* rhombohedral PdGe$_{2}$Te$_{4}$ (R$\bar{3}$m, no. 166): r2SCAN+rVV10 cell volume per atom 26.6 Å3/atom